First-principles data

compound & space group & case & theory & remark & result \\
\hline
monoclinic HfO2 & P21/c & Ca on Hf's site next to interstitial H, net spin 1 μB at charge +2 and 0 μB at charge +1 & HSE & the same atoms are lower as another defect; the host also self-traps holes; from an extrapolated curve; such barriers missed their lab check, and real ones can be far lower & classical hole capture barrier at charge +1 from the configuration coordinate diagram 0.16 eV; Marcus barrier for hole capture in charge state +1 0.17 eV \\
vacant oxygen site near the boundary between amorphous SiO2 and the (010) face of β-phase Ga2O3 & - & 3.1 Å into the amorphous SiO2 from interface 1, at a site bonded to 2 Si, Fermi level at the VBM of β-Ga2O3, against O2 molecules & HISS & one site in one model; not checked against measurements & formation energy (q = 0) 5.50 eV \\
luzonite Ga3AlAs4 & - & boron interstitial (B_i), ordered alloy & HSE & - & r_min(B–Ga), charge state q = +1 1.96 Å; r_min(B–As), charge state q = -1 1.94 Å \\
amorphous multicomponent oxide with In, Ga and Zn cations in a mole ratio of 10:1:1 & - & In atom (bonded to 6 O; to 5 O without the defect; 2.99 Å from the defect) at interstitial H (charge +1; as a hydroxyl; nearest metals Zn at 2.5 Å, In at 2.8 Å, In at 2.9 Å, In at 3.0 Å and In at 3.0 Å) & LAK on r²SCAN geometries & such values missed their lab check, which had only other elements; a learned potential made the glass; the structure isn't a minimum in HSE06; includes a lasting rearrangement of the glass; the sign means little, as η is near 1 & quadrupole coupling constant C_Q of ¹¹⁵In -201 MHz \\
bare (110)-oriented W & - & band of the antisymmetric Mo-C stretch of C bonded to Mo and O (mixed with the skeletal bend at C bonded to Mo and O; 2 modes per cell) at the reacting site after the step Mo(CO)6 → Mo(CO)5* + CO*, cell area 1.1 nm² & GGA-PBEsol & such values missed their lab check in r2SCAN+rVV10; the product may have lower forms & intensity-weighted mean harmonic frequency 395 1/cm \\
Ni(dmap)2 + CH3 → Ni(CH3N(CH3)CH2C(CH3)O)(dmap) + CH4 in the gas phase & - & dmap: 1-dimethylamino-2-propoxide & ωB97M-V//ωB97X-D3(BJ) & this method missed its lab check on transition metals' reaction enthalpies & ΔHr(T = 298 K) -101.2 kJ mol⁻¹; Gibbs free energy of reaction at 100 °C and 1 bar -114.4 kJ mol⁻¹; Gibbs free energy of reaction at 200 °C and 1 bar -117.0 kJ mol⁻¹; Gibbs free energy of reaction at 300 °C and 1 bar -119.3 kJ mol⁻¹; Gibbs free energy of reaction at 400 °C and 1 bar -121.4 kJ mol⁻¹ \\
TiN(111)/orthorhombic Hf0.5Zr0.5O2/TiN(111) stack & - & Ti atom (bonded to 1 H at 1.82 Å and 3 N at 2.05 to 2.11 Å; bonded to the added H; in the electrode's outer plane that the polarization points towards) at interstitial H (1.8 Å into the orthorhombic Hf0.5Zr0.5O2 from the electrode's outer plane that the polarization points towards) in a stack & PBEsol ΔSCF on r²SCAN geometries & atoms' shifts narrowly missed their lab check; one small model of the interface; the stack's own moments are left out & Ti 2p CLS vs. the same atom with the defect absent 0.14 eV; Ti 2p core-level shift in the initial-state approximation, with respect to the same atom in the absence of the defect 0.11 eV; final-state term of ΔEB(Ti 2p) relative to the same atom in the defect-free model 0.03 eV \\
4H-silicon carbide & - & fluorine-germanium pair (F_C–Ge_Si), 4H, q = -1, C1 defect symmetry & r²SCAN & - & d(F–Si) at the defect 1.631 Å; net spin magnetic moment 0 μB \\